{"compound": "BAsO3", "space_group": "Cc", "method": "DFT-r2SCAN", "calculated density [g/cc]": 3.44, "energy relative to competing phases [meV per atom]": 52, "cohesive energy Ec [eV per atom]": 5.37}
{"compound": "Te2O5", "space_group": "P21, #4", "method": "DFT-r2SCAN", "electron density-of-states effective mass [mₑ]": 1.48, "electron effective mass in the lightest direction [mₑ]": 0.56, "heaviest principal electron mass [mₑ]": 4.29, "energy separation to the next conduction band at the CBM [eV]": 2.23, "hole density-of-states effective mass [mₑ]": 5.31, "hole effective mass in the lightest direction [mₑ]": 2.18}
{"compound": "Ca3Sc2Ge3O12", "space_group": "Ia-3d, #230", "method": "DFT-r2SCAN", "total magnetic moment per atom [μ_B/atom]": 0.00}
{"compound": "Li2CN2", "space_group": "I4/mmm, #139", "system": "start: r²SCAN", "method": "GW (G0W0@r²SCAN)", "theoretical band gap [eV]": 6.37}
{"compound": "Hf2Nb5Ag", "space_group": "P4/mmm, #123", "method": "DFT-r2SCAN", "calculated density [g/cc]": 10.22, "energy relative to competing phases [meV per atom]": 25, "cohesive energy Ec [eV per atom]": 5.98, "electronic DOS g(EF) [per eV per atom]": 1.03}
{"compound": "Na3BaSrN", "space_group": "P3m1, #156", "method": "DFT-r2SCAN", "atomic volume [A^3/atom]": 35.7}
{"compound": "BaTi2O5", "space_group": "C2, #5", "method": "crystal optics for second-harmonic generation (r²SCAN's bands, shifted to HSE06's gap)", "short-wavelength phase-matching limit of the SHG output [nm]": 542, "birefringence at 1550 nm": 0.055, "walk-off angle along the optimal phase-matching direction at 1550 nm [degrees]": 1.5}
{"compound": "GaHfF7", "space_group": "Cmme, #67", "method": "DFT-r2SCAN", "theoretical band gap [eV]": 6.95}